Calculated properties

1. CuCo4InSe8 (F-43m): r2SCAN effective mass of the electron polaron 0.56 m_0, polaron effective mass m_p* (holes) 2.5 m_0
2. ilmenite-type TiZnO3: r2SCAN effective mass of the electron polaron 12 m_0, polaron effective mass m_p* (holes) 3.2 m_0